We ran PBEsol on Pt on Mo's site at the 1/2⟨111⟩ edge dislocation in Mo (Im-3m) (Burgers vector 1/2⟨111⟩, line along ⟨112⟩, glide plane (110), one defect per 7.7 Å of line) (remark: the same calculation in r2SCAN missed its lab check in other metals) and found that its dislocation binding energy E_b (E_b > 0 means attraction) is 1.04 eV.
We ran HSE06 on r2SCAN geometries on B substituting for Si at an undissociated 60° dislocation in silicon (#227) (Burgers vector 1/2⟨110⟩, line along ⟨110⟩, glide plane (111), core structure: glide set, with a 5/7 ring and its core atoms paired along the line, one defect per 15.4 Å of line) (remark: the same calculation in r2SCAN missed its lab check) and found that its dislocation binding energy of the defect with charge -1, positive if attractive is 0.56 eV.
When Zn on Ge's site at the 90° Shockley partial in Ge (Fd-3m) (Burgers vector 1/6⟨112⟩, line along ⟨110⟩, glide plane (111), core structure: glide set, with the double-period reconstruction, one defect per 16.1 Å of line) is calculated with HSE06 on r2SCAN geometries (remark: the same calculation in r2SCAN missed its lab check in Si; an electronic state is unsure), the binding energy to the dislocation (positive = attractive) at a Fermi level 0.04 eV above the VBM is 0.79 eV and the binding energy to the dislocation (positive = attractive) at a Fermi level 0.61 eV above the VBM is 0.56 eV.
When chromium on the gallium sublattice at a threading screw dislocation with b = [0001] in gallium nitride (#186) (Burgers vector b = [0001], ξ ∥ [0001], most stable core structure found, defect spacing of 10.4 Å along the dislocation line) is calculated with r²SCAN (remark: this method missed its lab check in Si; an electronic state is unsure), the binding energy to the dislocation (positive = attractive) at a Fermi level 1.02 eV above the VBM is 1.08 eV and the binding energy to the dislocation (positive = attractive) at a Fermi level 2.25 eV above the VBM is 1.39 eV.